First-principles data

Compound & Space group & Case & Method & Remark & Result \\
\hline
amorphous Ti20Si80 & - & melt-quenched & DFT-PBEsol & a learned potential made the glass & density d 3.49 g/cc \\
polar orthorhombic (Pca21) HfO$_2$ with Cd on 6.25% of the cation sites and compensating vacancies on 3.12% of the O sites & - & stress-free, one quasi-random Hf30Cd2O62 cell & r²SCAN+rVV10 & - & volumetric mass density 10.224 g/cc; effective polar phonon frequency ω$_{eff}$ 307 1/cm \\
polar orthorhombic (Pca21) ZrO$_2$ with Mn on 9.38% of the cation sites and compensating vacancies on 4.69% of the O sites & - & stress-free, one quasi-random Zr29Mn3O61 cell & r²SCAN+rVV10 & a more distorted form of the stress-free polar phase is lower & volumetric mass density 5.814 g/cc; effective polar phonon frequency ω$_{eff}$ 282 1/cm \\
V$_3$Si (trivanadium silicide) & #223 & atomic site-swapping disorder, long-range order parameter 0.75, where 1 is ordered and 0 random & DFT-PBEsol & - & crystallographic density D$_x$ 5.95 g/cc; volume dilatation referred to a perfect lattice of as many sites (uncertain by no less than 0.5 percentage points) 0.6 % \\
TiN (titanium nitride) & #225 & C randomly substituted for N, 12.0 per 100 lattice sites, or 24% of the N sites & DFT-PBEsol & - & crystallographic density D$_x$ 5.39 g/cc; volume dilatation referred to a perfect lattice of as many sites (uncertain by no less than 0.5 percentage points) 1.4 % \\
polar orthorhombic (Pca21) ZrO$_2$ with Nd on 6.25% of the cation sites and compensating vacancies on 1.56% of the O sites & - & (111) film at 0% biaxial strain, one quasi-random Zr30Nd2O63 cell & r²SCAN+rVV10 & - & volumetric mass density 6.070 g/cc; effective polar phonon frequency ω$_{eff}$ 293 1/cm \\
Co (cobalt) & #194 & Si randomly substituted for Co, 6.2 per 100 lattice sites, begun with parallel moments & DFT-PBEsol & - & crystallographic density D$_x$ 9.20 g/cc; volume dilatation referred to a perfect lattice of as many sites (uncertain by no less than 0.5 percentage points) -0.1 % \\
IrSi & Pnma & randomly placed interstitial O atoms, 6.0 per 100 lattice sites & DFT-PBEsol & - & crystallographic density D$_x$ 12.5 g/cc; volume dilatation referred to a perfect lattice of as many sites (uncertain by no less than 0.5 percentage points) 5.3 % \\
wurtzite GaN alloyed with Y at 8.33% of the cation sites & - & (0001) film at 0% biaxial strain, one quasi-random Ga44Y4N48 cell & r²SCAN+rVV10 & - & volumetric mass density 6.013 g/cc; effective polar phonon wavenumber perpendicular to c 536 1/cm; effective frequency of polar phonons polarised along c 495 1/cm \\
P21/c HfO$_2$ with 6.25% of the cations replaced by Nd, charge-balanced by O vacancies at 1.56% site concentration & - & stress-free, one quasi-random Hf30Nd2O63 cell & r²SCAN+rVV10 & - & volumetric mass density 9.935 g/cc; effective polar phonon frequency ω$_{eff}$ 335 1/cm \\
wurtzite AlN with Gd on 8.33% of the cation sites & - & (0001) film at -1% biaxial strain, one quasi-random Al44Gd4N48 cell & r²SCAN+rVV10 & - & volumetric mass density 3.985 g/cc; effective polar phonon wavenumber perpendicular to c 646 1/cm; effective frequency of polar phonons polarised along c 580 1/cm \\
solid Hf(C5Me5)(BH4)2Cl & - & molecular crystal, space group P21/c, 4 formula units per primitive cell, hypothetical packing copied from the Zr analogue & rev-vdW-DF2 & - & volumetric mass density 1.854 g/cc; unit-cell length along the unique axis 14.373 angstrom \\
wurtzite Al$_{0.75}$Sc$_{0.25}$N alloyed with Y at 16.7% of the cation sites & - & stress-free, one quasi-random Al28Sc12Y8N48 cell & r²SCAN+rVV10 & - & volumetric mass density 3.766 g/cc; effective polar phonon wavenumber perpendicular to c 562 1/cm; effective frequency of polar phonons polarised along c 445 1/cm \\
Ta,N-codoped polar orthorhombic ZrO$_2$ (Pca2₁) with Ta on 6.25% of cation sites and N on 3.12% of anion sites & - & stress-free, one quasi-random Zr30Ta2O62N2 cell & r²SCAN+rVV10 & - & volumetric mass density 6.330 g/cc; effective polar phonon frequency ω$_{eff}$ 306 1/cm \\
wurtzite GaN with 25% Mg and 8.33% Mo on the cation sublattice & - & stress-free, one quasi-random Ga32Mg12Mo4N48 cell & r²SCAN+rVV10 & - & volumetric mass density 5.198 g/cc \\
solid Ga2(C4H10N2O2)(iPr)4 (C4H10N2O2 has SMILES CN([O-])CCN(C)[O-]) & - & molecular crystal, space group P-1, 2 formula units per primitive cell & rev-vdW-DF2 & - & volumetric mass density 1.360 g/cc \\
vacancy-compensated Zn-doped wurtzite Al$_{0.75}$Sc$_{0.25}$N (Zn on 12.5% of cation sites, vacancies on 4.17% of N sites) & - & stress-free, one quasi-random Al30Sc12Zn6N46 cell & r²SCAN+rVV10 & - & volumetric mass density 3.594 g/cc; effective polar phonon wavenumber perpendicular to c 584 1/cm; effective frequency of polar phonons polarised along c 461 1/cm \\
amorphous Ta39Al14N47 & - & without spin & PBEsol on rescaled r²SCAN cells & not checked against measurements; a learned potential made the glass & mass density (ρ$_m$) 11.17 g/cc \\
tetragonal (P42/nmc) Hf0.5Zr0.5O2 with Al on 6.25% of the cation sites, compensating vacancies on 1.56% of the O sites and uncompensated vacancies on 1.56% of the O sites & - & stress-free, one quasi-random Hf15Zr15Al2O62 cell & r²SCAN+rVV10 & - & volumetric mass density 8.031 g/cc \\
wurtzite ZnO with Li on 4.17% of the cation sites and Y on 4.17% of the cation sites & - & stress-free, one quasi-random Zn44Li2Y2O48 cell & r²SCAN+rVV10 & - & volumetric mass density 5.603 g/cc; effective polar phonon wavenumber perpendicular to c 400 1/cm; effective frequency of polar phonons polarised along c 359 1/cm \\
wurtzite AlN alloyed with In at 8.33% of the cation sites & - & (0001) film at +2% biaxial strain, one quasi-random Al44In4N48 cell & r²SCAN+rVV10 & - & volumetric mass density 3.634 g/cc; effective polar phonon wavenumber perpendicular to c 622 1/cm; effective frequency of polar phonons polarised along c 578 1/cm \\
solid W(C5H5)(CF3)(CO)3 (CF3 has SMILES F[C-](F)F) & - & molecular crystal, space group P1, 1 formula unit per primitive cell, hypothetical packing copied from the Mo analogue & rev-vdW-DF2 & - & volumetric mass density 2.662 g/cc; frequency of the lowest optical mode at the Γ point 38 1/cm \\
W$_2$N (ditungsten nitride) & #141 & Al randomly substituted for W, 6.2 per 100 lattice sites, or 9% of the W sites & DFT-PBEsol & - & crystallographic density D$_x$ 16.6 g/cc; volume dilatation referred to a perfect lattice of as many sites (uncertain by no less than 0.5 percentage points) -0.7 % \\
P21/c ZrO$_2$ with 3.12% of the cations replaced by Sr, charge-balanced by O vacancies at 1.56% site concentration & - & clamped to the polar phase's (111) plane at +3% biaxial strain, in its own lowest orientation, one quasi-random Zr31SrO63 cell & r²SCAN+rVV10 & - & volumetric mass density 5.876 g/cc; effective polar phonon frequency ω$_{eff}$ 330 1/cm \\
wurtzite AlN with 16.7% Mg and 16.7% Si on the cation sublattice & - & (0001) film at -1% biaxial strain, one quasi-random Al32Mg8Si8N48 cell & r²SCAN+rVV10 & - & volumetric mass density 3.274 g/cc; effective polar phonon wavenumber perpendicular to c 671 1/cm; effective frequency of polar phonons polarised along c 619 1/cm \\
ZrO$_2$, tetragonal, S.G. P42/nmc, 6.25% of cation sites occupied by Ge & - & clamped to the polar phase's (001) plane at -2% biaxial strain, in its own lowest orientation, one quasi-random Zr30Ge2O64 cell & r²SCAN+rVV10 & - & volumetric mass density 6.176 g/cc; effective polar phonon frequency ω$_{eff}$ 255 1/cm \\
wurtzite GaN alloyed with Gd at 8.33% of the cation sites & - & (0001) film at -3% biaxial strain, one quasi-random Ga44Gd4N48 cell & r²SCAN+rVV10 & - & volumetric mass density 6.660 g/cc; effective polar phonon wavenumber perpendicular to c 563 1/cm; effective frequency of polar phonons polarised along c 534 1/cm \\
TiSi$_2$ (titanium disilicide) & #70 & random distribution of silicon vacancies, 6.2 per 100 lattice sites, or 9% of the Si sites & DFT-PBEsol & - & crystallographic density D$_x$ 4.00 g/cc; volume dilatation referred to a perfect lattice of as many sites (uncertain by no less than 0.5 percentage points) -0.8 % \\
P42/nmc tetragonal Hf$_{0.5}$Zr$_{0.5}$O$_2$, Zn on 3.12% of cation sites, compensating O vacancies on 1.56% of O sites & - & clamped to the polar phase's (111) plane at -2% biaxial strain, in its own lowest orientation, one quasi-random Zr16Hf15ZnO63 cell & r²SCAN+rVV10 & the tetragonal cell is distorted, and is tetragonal only on average & volumetric mass density 8.061 g/cc; effective polar phonon frequency ω$_{eff}$ 237 1/cm \\
wurtzite ZnO alloyed with Be at 8.33% of the cation sites & - & (0001) film at 0% biaxial strain, one quasi-random Zn44Be4O48 cell & r²SCAN+rVV10 & - & volumetric mass density 5.683 g/cc; effective polar phonon wavenumber perpendicular to c 422 1/cm; effective frequency of polar phonons polarised along c 401 1/cm \\
amorphous phase of Ru$_{35}$Al$_{65}$ & - & melt-quenched & DFT-PBEsol & one sample is partly crystalline; a learned potential made the glass & density d 6.06 g/cc \\
P21/c ZrO$_2$ with 3.12% of the cations replaced by Pb, charge-balanced by O vacancies at 1.56% site concentration & - & stress-free, one quasi-random Zr31PbO63 cell & r²SCAN+rVV10 & - & volumetric mass density 5.981 g/cc; effective polar phonon frequency ω$_{eff}$ 341 1/cm \\